{"compound": "reduced-density amorphous InGaZnO4 (ρ = 4.75 g cm⁻³)", "system": "O atom (bonded to 2 In and 1 Zn at 1.95 to 2.09 Å), non-defective cell, melt-quench realization 4", "method": "r²SCAN", "remark": "such values missed their lab check; a learned potential made the glass", "electric quadrupole coupling constant C_Q of the O-17 nucleus [MHz]": 5.48, "asymmetry parameter η of the electric field gradient tensor": 0.55}
{"compound": "loss of one Br atom from adsorbed MoOBr3 to the Mo(110) surface, leaving MoOBr2* and Br*", "method": "rev-vdW-DF2", "remark": "this method missed its lab check; further bonds break past the saddle", "reaction barrier measured from the adsorbed reactant [eV]": 0.09}
{"compound": "bare Ru(0001)", "system": "(cyclopentadienyl)trimethoxohafnium adsorbed on a full inhibitor layer of bis(dimethylamino)dimethylsilane (bound by SiMe2(NMe2)2 → SiC6H17N2* + ½ H2; 1.9 per nm²), 1.57 nm² cell, gas at 10 Pa", "method": "transition-state theory on rev-vdW-DF2//r2SCAN+rVV10", "remark": "not checked against measurements; with estimated vibrations", "log10 θ_mol,eq (fractional, non-reactive) at 250 °C": -9.5}
{"compound": "alpha-silicon nitride", "system": "Cr on the Si site (Cr_Si), at the 6c position, 4 × N at ⟨d⟩ = 1.74 Å", "method": "r²SCAN", "nearest-neighbour Cr–N distance, charge state +2 [Å]": 1.73, "off-center distance of the Cr dopant, charge state +2 [Å]": 0.03, "nearest-neighbour Cr–N distance, charge state 0 [Å]": 1.81, "off-center distance of the Cr dopant, charge state 0 [Å]": 0.17, "nearest-neighbour Cr–N distance, charge state -1 [Å]": 1.87, "off-center distance of the Cr dopant, charge state -1 [Å]": 0.22}
{"compound": "3-atom Ru nucleus on low-cristobalite SiO2(101) covered with 4.9 NH2 per nm²", "system": "lowest-energy flat-lying configuration", "method": "r2SCAN+rVV10", "remark": "may include a change of the surface itself; the surface is metastable, as it has a lower form", "shortest Ru-Ru bond length in the cluster [Å]": 2.37, "shortest adsorbate–N(surface) distance [Å]": 2.30, "qB(cluster) [e]": -0.05, "net Hirshfeld spin moment of the cluster [μ_B]": 7.7, "adhesion energy of the cluster to the support, without cluster relaxation energy (positive = attractive) [eV]": 1.95}
{"compound": "dimer-reconstructed clean (100) surface of silicon, p(2×2) with buckled dimers", "system": "etch step CH3F(g) → CH3 (on 1 Si) + F (on 1 Si) (CH3F breaking its C-F bond), 1.18 nm² supercell", "method": "r2SCAN+rVV10", "remark": "not checked against measurements; its electronic state is in doubt", "energy of reaction at the most stable site found, referenced to the separated reactants [eV]": -3.96}
{"compound": "H adatom on clean TiN(100)", "system": "surface coverage 0.86 /nm²", "method": "r2SCAN+rVV10", "remark": "this method missed its lab check", "adsorption energy, negative when adsorption is favourable [eV]": -2.25, "Ead referenced to 0.5 H2 [eV]": 0.08}
{"compound": "second transition state (TS2) for breaking the Si-N bond of the Si3N4 model cluster SiF3-NHSiH3 with HF2⁻(aq)", "system": "no further explicit waters, etchant at 1 mol/L, associative path; at this point: Si-F forms and H transfer", "method": "ωB97M-V/SMD//B3LYP-D4", "Si–N(leaving group) Wiberg bond index": 0.53, "q_IAO(central Si) [e]": 2.03, "IAO charge q(N) of the leaving atom [e]": -1.01, "Si-F Wiberg bond order (forming bond)": 0.09}
{"compound": "a-HfO2 slab with 6.7 surface OH per nm²", "system": "reaction [C6H5S]* + HfCl4 → Cl* + [C6H5S]HfCl3 at a full inhibitor layer of benzenethiol (bound by PhSH + OH* → C6H5S* + H2O; 4.2 per nm²), less one molecule per cell,, 10 Pa gas pressure, 1.19 nm² cell", "method": "transition-state theory on optB88-vdW//r2SCAN+rVV10", "remark": "not checked against measurements; from a constrained structure, not a true saddle; in the adsorbed product the ligand only bridges to the surface; one patch of a glass that a learned potential made; the products lie above the transition state; with estimated vibrations", "log10 of the site-normalised net rate (s⁻¹) at 150 °C, parallel reactions not considered": 2.7, "log10 of the site-normalised net rate (s⁻¹) at 250 °C, parallel reactions not considered": 3.3, "log10 of the site-normalised net rate (s⁻¹) at 350 °C, parallel reactions not considered": 3.3}
{"compound": "cubic boron arsenide", "system": "Ni on the B site (Ni_B), defect charge -1, spin moment 2 μB, concentration 1·10²⁰ cm⁻³, neglecting scattering by free electrons and holes", "method": "r2SCAN + T-matrix and Boltzmann transport", "remark": "this method missed its lab check on dopants that give free carriers; leaves out scattering by the defect's spin or reorientation", "suppression of the phonon thermal conductivity at 300 K [%]": 94, "added lattice thermal resistivity Δ(1/κL) at 300 K [m K/kW]": 10}
{"compound": "clean RuAl(110)", "system": "surface Al atom (bonded to 6 Ru and Al, and to O of the adsorbate; 0.1 Å above the adsorbate-free surface's top heavy atom; one of 2 alike) beside reacted O2 (split into 2 × O (on Al and Ru)), at a coverage of 1.00/nm²", "method": "r2SCAN on r2SCAN+rVV10 geometries", "remark": "other products may be lower", "ground-state Bader charge of Al [e]": 1.95, "Bader charge on core-ionised Al, counting the hole's positive charge [e]": 0.88}
{"compound": "W", "space_group": "Im-3m", "system": "free-standing 0.67 nm thick (110) film, 3 atomic layers", "method": "RPBE on rescaled r2SCAN geometries", "remark": "not checked against measurements", "formation energy per atom relative to the parent bulk crystal at 0 K [eV atom⁻¹]": 0.957, "surface excess energy based on nominal area at 0 K [J m-2]": 3.18}
{"compound": "reaction of the F⁻ anion with the silicon nitride model compound Si(NH2)3-NHSiH3 to break the Si–N bond under aqueous conditions", "system": "1 M etchant, 3 more waters treated explicitly, associative channel", "method": "DLPNO-CCSD(T)/CBS//B3LYP-D4 plus ωB97M-V/SMD solvation", "remark": "this method missed its lab check", "Gibbs free energy of the product complex relative to the separated reactants at 25 °C [kJ/mol]": 13.0}
{"compound": "amorphous In-Ga-Zn-O (In:Ga:Zn = 2:1:2)", "system": "Ga atom (neighbours O at 1.89, 1.89 and 1.90 Å; H at 1.57 Å; nearest metal Zn at 2.97 Å; 1.57 Å from the defect) at an O vacancy holding two H (charge +2; as one H on metal and a hydroxyl; the missing O was bonded to 3 In and 1 Ga; nearest metals Ga at 1.8 Å, In at 2.3 Å, In at 2.5 Å, In at 2.5 Å and Ga at 3.6 Å)", "method": "HSE06 on r2SCAN geometries", "remark": "such values missed their lab check; a learned potential made the glass", "⁷¹Ga C_Q [MHz]": -16.1, "asymmetry parameter η of the electric field gradient tensor": 0.58}
{"compound": "gas-phase reaction MoOF3 + SiH4 → Mo(O)HF2 + SiH3F", "method": "transition-state theory on ωB97M-V//PBE0-D3(BJ)", "remark": "not checked against measurements", "decadic logarithm of the rate per molecule (s⁻¹) at T = 200 °C with 100 Pa of the co-reactant": -0.1, "decadic logarithm of the rate per molecule (s⁻¹) at T = 300 °C with 100 Pa of the co-reactant": 0.3, "decadic logarithm of the rate per molecule (s⁻¹) at T = 400 °C with 100 Pa of the co-reactant": 0.6}
{"compound": "indium arsenide", "space_group": "F-43m", "system": "perfect a/2⟨110⟩ edge dislocation with a ⟨110⟩ line on {001}, Burgers vector 1/2⟨110⟩, line along ⟨110⟩, glide plane (001), core structure: 5/7 ring, dipole array with cores 21 Å apart", "method": "r²SCAN", "remark": "not checked against measurements; the cell has little or no gap, so it may not be converged; the crystal between the cell's cores is strongly sheared", "length of the shortest indium-arsenic bond at the In core [Å]": 2.56, "d_max(In–As) at the In core [Å]": 2.88, "In–In bond distance in the In core [Å]": 2.76}